hexagonal Cu$_{2}$NCl (P$\bar{6}$m2) by PBEsol => average DOS within approximately ±0.4 eV of the Fermi level 0.777 states/eV per atom, near-E$_{F}$ spin polarization 0.57 %, largest single-site spin moment (m$_{max}$) 0.966 Bohr magnetons
monoclinic Mn$_{2}$Ag$_{2}$AsS$_{6}$ (C2/c) by MACE-MPA-0 (machine-learned potential) (remark: doubtful: the cells may differ in a second way, such as a distortion that only some of them made, so their differences needn't come from the stated change) => energy difference ΔE with respect to the C2/m arrangement having 67% dissimilar-atom pairs 7.071 meV/atom